Within r2SCAN+rVV10, tetragonal TlS in I4/mcm (remark: without LO-TO splitting) is found to have a top zone-centre optical mode of 304 cm^-1.

ScRhGa5 in P4/mmm was studied in r2SCAN, where its Drude plasma frequency in the a direction equals 5.6 eV and its Drude plasma energy ħω_p in the c direction equals 4.5 eV.

Within r2SCAN+rVV10, LaBi3S6 in P21/m (600 K) is found to have an ω at 50% κ_ph accumulation (100 nm grains) of 37 cm^-1 and an ω at 90% κ_ph accumulation (100 nm grains) of 123 cm^-1.

AgAuS4 in P2/c (at 600 K) was studied in r2SCAN, where its lattice thermal conductivity κ_L equals 1.0 W/m·K, its κ_L (isotopically pure) equals 1.0 W/m·K, its lattice thermal conductivity κ_L for 100 nm grains equals 0.79 W/m·K, its lattice heat diffusivity equals 0.52 mm²/s, its ρc_v equals 1.93 MJ/(m³ K) and its heat-capacity-weighted mean anharmonic linewidth relative to frequency (%) equals 7.0.

Within r2SCAN+U, NiU3O10 in P-1 (300 K) is found to have a median MFP of heat-carrying phonons of 29 nm, a median group velocity of heat-carrying phonons of 2.5 km/s and a median lifetime of heat-carrying phonons of 10 ps.

Within r2SCAN+rVV10 and r2SCAN, Sb2S3 in R-3m is found to have an electron polaron coupling constant α of 0.650, a polaron binding energy for electrons of 18 meV, an electron polaron effective mass of 0.25 m0, a Frohlich coupling strength for holes of 0.972, a h⁺ polaron binding energy of 28 meV and an effective mass of the hole polaron of 0.75 m0.

N-type carriers in AgAlSiO4 in I-4 was studied in r2SCAN + SOC, where its maximum S²σ/τ at room temperature equals 2.8 ×10¹⁰ W/(m K² s), its maximum S²σ/τ at 600 K equals 7.9 ×10¹⁰ W/(m K² s) and its maximum S²σ/τ at 900 K equals 14 ×10¹⁰ W/(m K² s).

K2S2 in P-62m was studied in r2SCAN (remark: signs depend on the cell's orientation), where its second-order nonlinear coefficient d11 equals -0.11 pm/V.